Calculated properties

- PtSnS2TeSe, sheet: LAK ionization potential 5.1 eV